## anatase TiO2 with 1 In for Ti and 1 Ta for Ti in 16 formula units, lowest arrangement found, stress-free, space group Pm, the ideal anatase cell's axes a ≤ b
PBEsol results
remark: not checked against measurements; functionals disagree on whether it's polar; includes local shifts around the defects
average Ti polar off-centering along a: 0.007 angstrom
average b-axis polar displacement of titanium atoms: 0.000 angstrom
average polar displacement of Ti along c: 0.000 angstrom

## perovskite SrTiO3 with 6 Ca for Sr and 6 Zr for Ti in 8 formula units, one quasi-random cell, stress-free, space group P1, pseudocubic axes a ≤ b ≤ c
PBEsol results
remark: not checked against measurements; the perovskite cell's tilts and polarity may come from its cation order; omits the quantum motion that keeps real SrTiO3 non-polar; includes local shifts around the defects
average Ti polar off-centering along a: 0.046 angstrom
average b-axis polar displacement of titanium atoms: 0.032 angstrom
average polar displacement of Ti along c: 0.139 angstrom